DFT-r2SCAN run on Ba2MgAu6Al in R-3m, No. 166, Sr replacing Ba, site fraction 1/6 (remark: doubtful: it includes the strain energy of another functional's geometry) finished: ΔE_sub = 0.3 eV